| crystal | space group | system | theory | remark | result | measured |
|---|---|---|---|---|---|---|
| PbTiO3 | R3m | on the lattice of BaTiO3 | r²SCAN | - | calculated minimum vertical band gap 2.878 eV | - |
| SnGeSi3 | R3m | - | PBE | - | formation energy per atom 0.12 eV/atom | - |
| CdNi2Cl6 | - | sheet | SCAN | - | VBM depth below vacuum 7.41 eV | - |
| Li2Cu2TeO6 | C2/m | - | PBEsol+U | - | net magnetization 0.00 μ_B/atom | - |
| Ga3AlB2N6 | Cm | - | LDA | doubtful: it includes the strain energy of another functional's geometry | formation energy per atom -0.48 eV/atom | - |
| cubic lutetium dihydride | - | +1.5% isotropic strain within the (110) plane | r²SCAN | - | mass density 9.232 g/cm3; average nearest-neighbor distance 2.170 angstrom; minimum first-shell distance around Lu 2.170 angstrom; longest Lu bond length in the first coordination shell 2.187 angstrom; ε<sub>⊥</sub> (normal to the (110) plane) -0.696 % | unstrained LuH2 (fluorite, Fm-3m): density = 9.22 g/cm³ |
| tetragonal BaTiO3 | P4mm | -1% biaxial strain in the (110) plane | BLYP | doubtful: it relaxed to a cell whose proportions differ from the given one's by over 8% | elastic strain energy 2.080 meV atom⁻¹; average in-plane normal stress (+ tensile, − compressive) -2.021 GPa | - |
| V-Co-Pb compound VCo<sub>2</sub>Pb | Fm-3m, cubic | - | PET-OMat-S (machine-learned potential) | - | bulk modulus 143 GPa | - |